Formula  Symmetry  System  Theory  Remark  Result
norsethite barium magnesium carbonate(01$\bar{1}$2) surface  R$\bar{3}$m  O-terminated, with C, 2 O and BaMg beneath, from the bulk band edges  HSE06  -  electron affinity 2.5 eV
chromium(II) bromide(001) surface  C2/m  Br-terminated, with Cr beneath  r2SCAN+U+rVV10  -  cleavage energy 13.8 meV/Å²; tensile surface stress averaged over directions 0.0 N/m
Ta0.476Nb0.524Te2  C2/m  random alloy  r2SCAN+rVV10  -  volume 27 Å³/atom
bixbyite indium oxide  Ia$\bar{3}$  substitutional N impurity at the O site neighboring a substitutional Mg impurity at the In site ($\mathrm{N_{O}}$–$\mathrm{Mg_{In}}$)  PBE0  at or just beyond a band edge in HSE06  transition level above valence band (-1/-2) 3.02 eV; transition level below conduction band (-1/-2) 0.28 eV